HSE06 hybrid DFT predicts that PbSn4Te5 in R-3m has a calculated smallest direct gap of 0.421 eV.
vdW-DF3-opt1 predicts that NaCu2VS4 in P-42m has a calculated smallest direct gap of 1.084 eV.
HSE06@PBE gives InAlS3 in P63/mmc (+2% biaxial strain in the (10-10) plane, other dimensions held) a calculated smallest direct gap of 1.893 eV.
HSE06@PBE predicts that InGa7Se7S in P3m1 (at 6 GPa) has a calculated smallest direct gap of 1.815 eV.